First-principles data

Formula & Case & Theory & Remark & Result \\
\hline
gas-phase reaction ZrCl4(NH2Me) → ZrCl4 + MeNH2 & - & a collision-limit estimate on CCSD(T)//PBE0-D3(BJ) & not checked against measurements & log10 of an upper bound on the high-pressure rate constant in s⁻¹ (200 °C) 5.9; log10 of an upper bound on the high-pressure rate constant in s⁻¹ (300 °C) 7.9; log10 of an upper bound on the high-pressure rate constant in s⁻¹ (400 °C) 9.3 \\
underdense amorphous InGaZnO4 of density 4.75 g/cm³ & O atom (bonded to 2 Ga; to 3 Ga without the defect; 2.38 Å from the defect) at an O vacancy (charge 0; the missing O was bonded to 1 In and 2 Ga; nearest metals In at 1.6 Å, Ga at 1.6 Å, Ga at 2.5 Å, Ga at 3.3 Å and Ga at 3.6 Å) & DFT-r2SCAN & such values missed their lab check; a learned potential made the glass; includes a lasting rearrangement of the glass & quadrupole coupling C_Q of ¹⁷O 4.79 MHz; field-gradient asymmetry η 0.64 \\
gaseous CH2(SiH3)2 & name: 1,3-disilapropane & binary-encounter-Bethe (BEB) theory on Hartree-Fock orbitals with an ωB97M-V threshold & - & peak total electron-impact ionization cross section 11.1 Å² \\
gas-phase reaction Ti(C5Me5)Br3 → Ti(C5Me5)Br2 + Br & - & r²SCAN-D4//PBE0-D3(BJ) & the functionals disagree widely & bond dissociation enthalpy at 298 K 323.9 kJ/mol \\